At the scalar-relativistic r2SCAN level, a free pair of neutral silicon and indium atoms (lowest electronic state found, relative to the separate atoms) (remark: not checked against measurements) shows an interaction energy (0.6 Å apart) of 745.2 eV, an interaction energy (0.7 Å apart) of 460.6 eV, an interaction energy (0.8 Å apart) of 284.3 eV, an interaction energy (0.9 Å apart) of 174.3 eV, an interaction energy (1 Å apart) of 108.8 eV and an interaction energy (1.1 Å apart) of 69.64 eV.

According to rev-vdW-DF2, the reaction SiH2Cl2* → SiH2Cl* + Cl* on Si-terminated ZrSi2(021) (axes c < a < b) (remark: not checked against measurements) has a reaction energy (each species adsorbed separately) of -1.54 eV.

At the optB88-vdW//r2SCAN+rVV10 level, the reaction OH* + OctSH → C8H17S* + H2O (OctSH = 1-octanethiol) on amorphous Al2O3 with 7.2 OH/nm² (2.22 nm² cell) (remark: not checked against measurements; one patch of a glass that a learned potential made; the slab has a lower form) shows a reaction energy (from the separated reactants to the adsorbed products) of -0.57 eV, a reaction energy (from the separated reactants to the separated products) of -0.16 eV, a reaction energy (from the separated reactants to the separated products, with the surface annealed) of -0.32 eV and a desorption energy of the gaseous product of 0.41 eV.

According to HSE06 on r2SCAN geometries, a Ga atom (bonded to 5 O; 3.03 Å from the defect) at an O vacancy (charge 0; the missing O was bonded to 2 In, 1 Ga and 1 Zn; nearest metals Ga at 1.5 Å, In at 1.9 Å, Zn at 2.0 Å, In at 2.6 Å and Ga at 3.0 Å) in amorphous In-Ga-Zn oxide (In:Ga:Zn = 3:1:2) (remark: such values missed their lab check; a learned potential made the glass) has a quadrupole coupling C_Q of ⁷¹Ga of 11.6 MHz.

According to rev-vdW-DF2, the reaction AlH3(N(CH3)3)* → AlH3* + N(CH3)3* on Al/Ni-terminated NiAl(110) precovered with 4.3 CO per nm² (0.94 nm² cell) (remark: this method missed its lab check on clean surfaces' barriers; the clean surface's value is doubtful) has an energy of the transition state less that on the clean surface, both relative to the gas of -0.04 eV.

At the RPBE//rev-vdW-DF2 level, scission of CH3NH2* into CH3NH* and H* on Si-terminated MnP-type RhSi(011) (cell axes ordered b < a < c) shows an activation barrier from the adsorbed reactant of 0.88 eV and an energy of the transition state relative to the gas-phase reactant of 0.06 eV.

At the r²SCAN level, a defect pair of interstitial hydrogen and bismuth at a substitutional site in diamond cubic Si in Fd-3m, cubic (charge 0) (remark: such values missed their lab check; one k-point can split like atoms by about 0.3 eV; the frozen core may make Si's shifts 10 to 20% too large) shows an initial-state Si 2p binding-energy shift from the perfect crystal (mean over 3 atoms 5.9 Å from the defect's centre) of -0.14 eV.

According to r2SCAN-D4/SMD//B3LYP-D4, the cleavage of the Si-N bond in Si(NH2)F2-NHSiH3 (a Si3N4 model cluster) by aqueous F⁻ (3 further explicit waters, etchant at 1 mol/L, associative path) (remark: this method missed its lab check) has a Gibbs energy of the reactant complex relative to the separated reactants (25 °C) of 22.3 kJ/mol, a Gibbs energy of the first transition state relative to the separated reactants (Si-O forms, 25 °C) of 48.0 kJ/mol, a Gibbs energy of the first intermediate relative to the separated reactants (adduct, 25 °C) of 20.9 kJ/mol, a Gibbs energy of the second transition state relative to the separated reactants (2 H transfers, 25 °C) of 37.6 kJ/mol, a Gibbs energy of the second intermediate relative to the separated reactants (adduct, 25 °C) of 11.6 kJ/mol and a Gibbs energy of the third transition state relative to the separated reactants (2 H transfers, 25 °C) of 5.0 kJ/mol.